Simulation summary

As measured, unstrained CHf (B1 NaCl, Fm-3m) has a bulk modulus of 242 GPa (298 K). PBE predicts that CHf (Fm-3m) (in the unit cell of TiC) has a bulk modulus of 516 GPa.

PBEsol predicts that ISbSn<sub>2</sub> (P-6m2) (remark: without LO-TO splitting) has a highest zone-center phonon frequency of 141 cm⁻¹.

Experiment gives ClCs (Pm-3m) at ambient pressure a band gap of 8.3 eV. HSE06@PBE gives B1 ClCs (1.5 GPa) a theoretical band gap of 6.42 eV.

PBE gives AgCrTe<sub>4</sub>Zr (P2/m) (remark: doubtful) a density of states within about 0.2 eV of the Fermi level of 0.188 states/eV per atom and a spin polarisation near the Fermi level of 21.51 %.

HSE06@PBE gives Ag<sub>2</sub>MgSe<sub>4</sub>Si (I-4) (in the unit cell of MgAg<sub>2</sub>SiS<sub>4</sub>) a theoretical smallest direct gap of 2.670 eV.

PBEsol gives ordered Zr<sub>0.5</sub>Ti<sub>0.5</sub>N (P4/mmm) a density of 6.479 g/cm³, a mean distance to the nearest neighbour of 2.198 Å, a lattice constant a of 3.121 Å, a lattice constant c of 4.396 Å and a shortest distance from Ti to another atom of 2.198 Å.

SevenNet-0 (machine-learned potential) gives Pb<sub>6</sub>S<sub>2</sub>SeTe<sub>3</sub> (P31m) (remark: without LO-TO splitting) a highest zone-center phonon frequency of 191 cm⁻¹.

PBEsol predicts that Cd<sub>3</sub>Mn<sub>2</sub>Te<sub>5</sub> (R-3m) (treated as non-magnetic) has a theoretical band gap of 0.00 eV.

PBEsol gives Ba<sub>2</sub>HfS<sub>6</sub>V (P-3m1) a net magnetic moment of 0.04 μB per atom.

PBE predicts that Ba3SrO4 (Pm-3m) has a lattice constant a of 5.485 Å, a density of 5.671 g/cm³, a mean distance to the nearest neighbour of 2.743 Å, a shortest distance from O to its first shell of neighbours of 2.743 Å and a longest distance from O to its first shell of neighbours of 2.743 Å.

PBE predicts that O<sub>2</sub>Ti (Fd-3m) ((001) in-plane biaxial strain of +1.5%) has an energy relative to the unstrained cell of 2.035 meV/atom and a mean in-plane stress, positive in tension of 0.923 GPa.

PBEsol predicts that ordered Sb<sub>0.5</sub>P<sub>0.5</sub>AsGa (Imm2) has a lowest optical phonon at the zone centre (negative if imaginary) of 33.23 cm⁻¹.